Calculated properties

compound; space group; system; theory; remark; result
tetragonal Zr4NbGa3; I4/mcm; Ta substitutional on Zr (Ta_{Zr}), 12.5% Ta; OFR2; -; DOS near EF (about ±0.4 eV) 0.899 states/eV per atom
TiV2; -; slab cut parallel to the (10-10) plane, about 13 Å thick, with Ta for the outermost V; SOGGA; -; electron work function 4.0 eV
orthorhombic Ca3Pt3Cu; Cmcm; neutral Cu vacancy defect (Vac_{Cu}), 42-atom cell, from the pure elements; PET-OMAD-S (machine-learned potential); -; E_form 1.0 eV
BaRuIrO6; P312; -; DFT-PBEsol; -; "DOS near EF (about ±0.4 eV) 0.513 states/eV per atom; near-EF spin polarization 7.55 %; largest local magnetic moment (spin contribution) 0.748 μB"
hexagonal dinickel germanide; P63/mmc; -; r2SCAN+SOC; -; DOS near EF (about ±0.4 eV) 0.557 states/eV per atom
BaAg3Sn; I4mm; (100) surface, 7.4 Å film; DFT-PBEsol; -; DOS near EF (about ±0.2 eV) 0.543 states/eV per atom
orthorhombic Mg3Zr2Ga3; Pmmm; Li substitutional on Mg (Li_{Mg}) (site 1 of 3), 1 in 12; DFT (LDA); -; DOS near EF (about ±0.4 eV) 0.358 states/eV per atom
tetragonal ordered AlP0.5Sb0.5; I-42d; As substitutional on Sb (As_{Sb}), 1 in 16; DFT-HSE06; -; "length of lattice vector a 5.807 Å; c-axis lattice parameter 11.53 Å; average distance from the impurity site to the 4 nearest atoms 2.500 Å; change in cell volume per atom -0.740 %"
CrAl12; -; slab cut parallel to the (001) plane, about 8 Å thick; DFT-r2SCAN; doubtful; DOS near EF (about ±0.2 eV) 0.369 states/eV per atom
hexagonal Ti4InGeC2; P-6m2; neutral In vacancy defect (Vac_{In}), 32-atom cell, from the pure elements; DFT-HSE06; doubtful: it includes the strain energy of another functional's geometry; E_form 2.6 eV
orthorhombic CrIr2Ru3; Amm2; -; DFT-PBEsol; -; E_form -0.1 eV atom⁻¹
hexagonal Ta2V3Sn; P63/mmc; neutral H in an interstitial position (H_{i}), 36-atom cell, from the pure elements; DFT-r2SCAN; -; E_form -0.7 eV
hexagonal Hf3C2Sn; P63/mmc; Cd substitutional on Sn (Cd_{Sn}), 1 in 6; DFT-PBEsol; -; DOS near EF (about ±0.4 eV) 0.236 states/eV per atom
monoclinic SrPd2Zn; C2/m; neutral Pd vacancy defect (Vac_{Pd}), 36-atom cell; DFT-r2SCAN; -; DOS near EF (about ±0.4 eV) 0.337 states/eV per atom
antiperovskite Ca3GeN; -; neutral Ge-on-N antisite defect (Ge_{N}), 35-atom cell; DFT-HSE06; -; DOS near EF (about ±0.4 eV) 0.488 states/eV per atom
GeAl2O4; Ama2; neutral Ge interstitial, 42-atom cell, from the pure elements; rVV10; doubtful: it includes the strain energy of another functional's geometry; E_form 3.9 eV
trigonal NaLiBe2As2 (11-20) surface; P-3m1; 9.5 Å film; TPSS; doubtful: it includes the strain energy of another functional's geometry; surface energy γ 0.6 J/m²
monoclinic MgCdSSe (010) surface; Cm; 6.3 Å film; DFT-r2SCAN; -; electron affinity χ 3.4 eV
Al2Te2ClI; Cm; neutral Te vacancy (site 2 of 2), 36-atom cell; r2SCAN+D4; -; "theoretical largest energy gap near the Fermi level 1.614 eV; theoretical occupied-unoccupied gap 1.614 eV"
double perovskite Sr2CoNbO6; Fm-3m; neutral Sr-on-Nb antisite defect (Sr_{Nb}), 40-atom cell, from the pure elements; DFT-PBEsol; doubtful; E_form 7.4 eV
orthorhombic Pt5PdGe2Si; Amm2; -; PET-OMAD-S (machine-learned potential); -; E_form -0.5 eV atom⁻¹
cubic MnHfF6; Fm-3m; -; r2SCAN-L; -; largest local magnetic moment (spin contribution) 4.635 μB
tetragonal Ta2Co3Ni3Al4; I4/mmm; -; DFT-PBEsol; -; E_form -0.5 eV atom⁻¹
hexagonal niobium(IV) selenide; P63/mmc; Ge substitutional on Nb (Ge_{Nb}) (site 1 of 2), 1 in 12; r2SCAN+D3(BJ); -; "length of lattice vector a 3.513 Å; c-axis lattice parameter 24.80 Å; average distance from the impurity site to the 6 nearest atoms 2.575 Å; change in cell volume per atom 1.724 %"